Calculated properties

## CuC4N2H4Cl2, neutral Cl vacancy in a sheet, 26-atom host supercell
HSE12 results
remark: doubtful
CBM depth below vacuum: 3.13 eV

## SrO3 (Aea2, no. 41), (100) face, d_slab = 8.8 Å
HSE12 results
calculated electronic band gap: 4.76 eV

## IrNaRb2Br6 (P-3m1, no. 164), (10-10) face, d_slab = 19.1 Å
HLE17 results
CBM depth below vacuum: 4.32 eV

## FePdNi3 (P-1)
DFT (PBEsol) results
longitudinal sound velocity vl (polycrystalline): 5.860 km s⁻¹
aggregate shear-wave velocity VS: 3.043 km s⁻¹
Debye temperature from elastic wave velocities: 449.1 K

## MoAl2Cu3 (C2)
DFT (PBEsol) results
average distance from Al to its 12 nearest neighbors: 2.659 angstrom
average distance from Cu to its 12 nearest neighbors: 2.661 angstrom

## PtCoF6 (P-31c, no. 163), neutral Co vacancy, 48-atom host supercell
hybrid DFT (HSE06) results
calculated maximum bandgap in the neighbourhood of the Fermi energy: 2.072 eV
calculated occupied-unoccupied gap: 0.124 eV
net spin magnetic moment per cell: 17 Bohr magnetons
maximum spin magnetic moment on a single atom: 3.109 Bohr magnetons

## Cu6Pd6Y (C2/m, no. 12), neutral interstitial B atom, 26-atom host supercell
DFT (PBEsol) results
electronic DOS in a window of about ±0.4 eV centered on the Fermi energy: 0.350 states/eV per atom

## Mo2SeTe3 (Cm), sheet, 3 layers
v2-sregTM results
remark: doubtful
CBM depth below vacuum: 4.59 eV

## Rh5Ru4 (I4/mmm, no. 139), neutral Rh vacancy (next to 6 Rh and 6 Ru), 27-site supercell, μ_Rh at the Rh-rich limit
mBEEF results
remark: doubtful: it includes the strain energy of another functional's geometry
defect formation energy: 2.63 eV

## AlY2LaC (P4/mmm, no. 123), neutral Al antisite on the La site, 40-atom host supercell
HSE12s results
electronic DOS in a window of about ±0.4 eV centered on the Fermi energy: 0.339 states/eV per atom

## VTe4 (P4/nbm, no. 125), isolated sheet, number of layers: 1
r²SCAN+D3(BJ) results
vacuum work function: 5.06 eV

## ScO2 (C2/m), (010) surface, 5.0 Å film
hybrid DFT (HSE06) results
CBM depth below vacuum: 1.48 eV

## Ca2MgPt4Al3 (P-4m2), Pb substituting for Mg, 1 in 4
DFT (PBEsol) results
remark: doubtful: it relaxed to a cell whose proportions differ from the given one's by over 8%
substitution energy E_sub: 1.36 eV

## NiK3O2 (P4_2/mnm, no. 136), (100) face, d_slab = 9.0 Å
hybrid DFT (HSE06) results
maximum spin magnetic moment on a single atom: 0.936 Bohr magnetons

## RhBiBr6 (C2, no. 5), isolated sheet, 3-layer slab
rVV10 results
conduction-band effective mass: 4.17 m_e

## AlIn2ScN4 (P2/m, no. 10), neutral In vacancy (site 1 of 2), 32-atom host supercell
DFT (PBEsol) results
remark: doubtful: the moment doesn't fit the electron count, so bands are partly filled on this k-mesh
net spin magnetic moment per cell: 0.759 Bohr magnetons
maximum spin magnetic moment on a single atom: 0.107 Bohr magnetons